{"compound": "amorphous GeS2", "system": "one CO2 molecule, at one cell's lowest site, centred 1.25 Å from the nearest atom of the undisturbed glass, closest contact O to S 3.12 Å", "method": "rev-vdW-DF2 on r²SCAN+rVV10 geometries", "remark": "not checked against measurements; a learned potential made the glass; a structure isn't fully relaxed", "ΔE_sol (free gas → dissolved state, negative if exothermic) [eV]": -0.27}